First-principles data

hybrid DFT (HSE06) gives the point defect H_O (5-fold site) in orthorhombic Ca2SnO4 (Pbam) (1 out of 32) (remark: doubtful: it includes the strain energy of another functional's geometry) a substitution energy of 5.73 eV.
hybrid DFT (HSE06) predicts that the point defect Ge_V in pyrochlore Y2V2O7 (1 out of 8) (remark: doubtful: it includes the strain energy of another functional's geometry) has a substitution energy of 2.52 eV.
hybrid DFT (HSE06) predicts that the point defect In_Al (site 2 of 2) in tetragonal NbPt12Al3 (P4/mmm) (1 out of 6) has a substitution energy of 1.28 eV.
DFT (PBEsol) gives Pd substituting for Mn in Cu2Sb-type MnAlGe (P4/nmm) (1 in 8) a substitution energy of -0.27 eV.
WC gives Ga substituting for Ge in TiGeO4 (P21212) (1 in 8) (remark: doubtful: it includes the strain energy of another functional's geometry) a substitution energy of 0.92 eV.
DFT (PBEsol) predicts that the point defect Bi_Ca (site 3 of 3) in monoclinic Ca5ZnO6 (C2/m) (1 out of 20) has a substitution energy of 6.16 eV.
DFT (PBEsol) gives the point defect In_Tl in trigonal PdTl2F6 (P-3m1) (1 out of 6) a substitution energy of 0.29 eV.
PET-OMat-S (machine-learned potential) predicts that Fe substituting for Nb (7-fold site) in Nb5Se4 (I4/m) (1 in 15) has a substitution energy of 1.16 eV.
r2SCAN+D3(BJ) predicts that Ga substituting for Ti in ZrTiSnS6 (P3m1) (1 in 4) has a substitution energy of 3.71 eV.
vdW-DF-cx predicts that the point defect Y_Ca in cubic Ca2PtAu (Fm-3m) (1 out of 16) (remark: doubtful: it includes the strain energy of another functional's geometry) has a substitution energy of -0.47 eV.
MACE-MPA-0 (machine-learned potential) predicts that the point defect Zn_Al in tetragonal Y2Cu4AlGe3 (P-4m2) (1 out of 4) has a substitution energy of 0.36 eV.
WC predicts that Na substituting for Si in Zr2Si (I4/mcm) (1 in 8) (remark: doubtful: it includes the strain energy of another functional's geometry) has a substitution energy of 5.30 eV.
optB86b-vdW predicts that the point defect Zn_Al (site 2 of 2) in orthorhombic ordered Ga0.4Al0.6N (Imm2) (1 out of 15) (remark: doubtful: it includes the strain energy of another functional's geometry) has a substitution energy of 4.54 eV.
PET-OMat-S (machine-learned potential) predicts that Ge substituting for Ga (site 1 of 3) in La2Au3ZnGa4 (P-4m2) (1 in 16) has a substitution energy of 0.14 eV.
DFT (PBEsol) gives Y substituting for Mo in A15 Mo3Ge (Pm-3n) (1 in 24) a substitution energy of 0.99 eV.
MACE-MPA-0 (machine-learned potential) predicts that the point defect Al_Si (site 2 of 8) in monoclinic SnGe2Si4 (C2) (1 out of 16) has a substitution energy of 0.20 eV.